Calculated properties

product-side complex on the gas-phase ligand-exchange pathway from MoH(O)2Cl + SiH4 to MoH2(O)2 + SiH3Cl, spin singlet by r2SCAN-D4//ωB97X-D3(BJ) (remark: not checked against measurements) -> relative enthalpy ΔH at 298 K (isolated reactants taken as zero) 37.8 kJ/mol
an Al vacancy near the interface of SiO2 on the polar faces of Al0.25Ga0.75N, 3.9 Å into the Al0.25Ga0.75N from interface 2, the N face, (000-1), of Al0.25Ga0.75N against SiO2, at a site bonded to 4 N, Fermi level at the VBM of Al0.25Ga0.75N, against fcc Al by r2SCAN meta-GGA (remark: one site in one model; not converged with the cell's size; not checked against measurements) -> ΔHf (q = -2) 11.65 eV
corundum (Al2O3), O monovacancy paired with a C-on-Al substitution, spin magnetic moments of 0 and 1 μB in charge states +3 and +2, respectively, metastable in charge state +3 by DD-r2SCAN + one-dimensional multiphonon theory with HSE06 coupling (remark: one charge is never the lowest (negative U); the carrier changes its orbital on the way; the repulsion is overstated; such values missed their lab check badly, and real capture can be far faster) -> σp(T = 300 K) for direct multiphonon capture of a hole at a defect of charge +2 1.2e-23 cm²
gaseous Ta(SH)3, name: tris(sulfanyl)tantalum by G0W0@ωB97X-D3(BJ)//ωB97X-D3(BJ) (remark: not checked against measurements; a ground state's spin is unsure) -> ionization energy of occupied level 7, counted from the highest, degenerate levels grouped 22.3 eV, ionization energy of occupied level 8, counted from the highest, degenerate levels grouped 22.7 eV